DFT results

HSE06 on r2SCAN geometries predicts that an O atom (bonded to 1 Ga and 2 Zn; to 1 In, 1 Ga and 2 Zn without the defect; 3.55 Å from the defect) at interstitial H (charge -1; as a hydroxyl; nearest metals Zn at 2.4 Å, Ga at 2.6 Å, Ga at 2.7 Å, Zn at 3.0 Å and Ga at 3.0 Å) in amorphous In-Ga-Zn oxide (In:Ga:Zn = 1:1:2) (remark: such values missed their lab check; a learned potential made the glass; metals trap two of the electrons, and in HSE06 such forms are almost never as stable as charge +1) has a ¹⁷O quadrupolar coupling constant C_Q of 3.75 MHz.

r2SCAN+rVV10 gives In(NMe2)3 adsorbed on hydroxylated β-Ga2O3(010), with 5.8 terminal OH and 5.8 bridging OH per nm² (coverage 0.73 per nm², reacted: InC6H20N3 (with H2 from the surface, on O)) (remark: not checked against measurements; counts from the monomer, though the vapour can be largely dimers; other products may be lower) a ΔE_ads, reactive, from the gas phase (exothermic < 0) of -3.71 eV.

HSE06 gives an added C atom (bonded to 1 C at 1.25 Å and 2 Si at 1.88 to 1.99 Å; 4.2 Å into the 4H-SiC from the interface at the Si face (0001) of 4H-SiC) at interstitial C (charge +2; 4.2 Å into the 4H-SiC from the interface at the Si face (0001) of 4H-SiC) in a stack of SiO2 on the (0001) and (000-1) surfaces of 4H-SiC (remark: one small model of the interface) an IAO-derived net atomic charge q(C) in the ground state of -0.26 e.

ωB97M-V//ωB97X-D3(BJ) predicts that the post-reaction complex of the gas-phase protolysis RhF6 + N2H4 → Rh(NH2NH)F5 + HF (quartet) (remark: not checked against measurements) has an enthalpy relative to the separated reactants at 298 K of -367.7 kJ/mol.

r²SCAN predicts that Cl in the Σ = 5 (210) symmetric tilt boundary of fcc Ir, tilt axis [001] (1.21 solute atoms per nm²) (remark: this method missed its lab check) has an E_seg at the most stable site (reference: most stable site in bulk Ir, negative = bound) of -2.00 eV.

HSE06 + Boltzmann transport with a constant mean free path predicts that Hf2Ga in #140 (r2SCAN structure) (remark: the same calculation in r2SCAN missed its lab check) has a normal Hall coefficient at 295 K (low field along a, negative for n-type conduction) of 0.626 ×10⁻¹⁰ m³/C, an ordinary part of the weak-field Hall coefficient at 295 K for H//c (RH < 0 if electron-like) of 7.06 ×10⁻¹⁰ m³/C and an orientationally averaged weak-field ordinary Hall coefficient at 295 K of 2.77 ×10⁻¹⁰ m³/C.

r2SCAN+rVV10 predicts that the reaction Hf(NMe2)4 → Hf(NMe2)3* + NMe2* (dissociative adsorption) on unpassivated InP(110) surface (1.47 nm² cell) (remark: this method missed its lab check on barriers; a lower path may exist; the saddle may be that of another motion) has an activation barrier relative to the adsorbed state of 1.05 eV, an ETS relative to separated reactants of -1.07 eV, an Ea,rev of 0.03 eV and an energetic span δE, max(Ej − Ei) with state j after state i of 1.05 eV.

one-shot HSE06 on r2SCAN+rVV10 orbitals and geometries gives a free-standing (101) slab of tetragonal (P42/nmc) Hf0.5Zr0.5O2 with 8 cation layers (indexed on a 3.6 × 3.6 × 5.2 Å cell, Hf and Zr in alternate planes, with 4 H2O taken up on each face per 45 Å² cell) (remark: not checked against measurements; sensitive to the arrangement of H) an IP − IP_bare (each from the bulk valence band edge and averaged over both faces) of -1.82 eV.

PBEsol on r2SCAN geometries predicts that one impact of a neutral 25 eV He atom on pristine tungsten (100) surface (incident along the normal, on a line that passes 1.19 Å from W at the top and 1.11 Å from W 1.5 Å below the top, slab at 0 K, at the moment of the greatest force on the projectile) (remark: not checked against measurements; one trajectory, not a mean) has a system potential energy measured from that of the unperturbed target and the free projectile of 19.59 eV.

r²SCAN predicts that H-decorated O vacancy near the interface of amorphous HfO2 on amorphous SiO2 (0.3 Å into the amorphous HfO2 from interface 1) (remark: one site in one model; one charge is only metastable; the passivant doesn't stay bonded at the defect; includes a wider rearrangement of the stack; the same calculation in HSE06 missed its lab check) has a (+3/+2) charge transition level above the VBM of amorphous HfO2 of 4.69 eV and a (+2/+1) charge transition level above the VBM of amorphous HfO2 of -1.36 eV.

r2SCAN+rVV10//rev-vdW-DF2 gives MoOI* → MoI* + O* on Mo(321) (remark: this method puts whole depositions too far uphill) a ΔrE for separately adsorbed species of 0.07 eV.

r²SCAN gives Ta in #229 (under a constant hydrostatic pressure of 4 GPa, in shear on (112) along [-1-11], other stresses relaxed, stress and strain counted from the hydrostatic state) a strain enthalpy ΔH at shear strain γ = 1.4% of 0.6 meV/atom, a strain enthalpy ΔH at shear strain γ = 3.5% of 4.0 meV/atom, a strain enthalpy ΔH at shear strain γ = 7% of 16.1 meV/atom, a strain enthalpy ΔH at shear strain γ = 10.5% of 35.1 meV/atom and a strain enthalpy ΔH at shear strain γ = 14% of 58.2 meV/atom.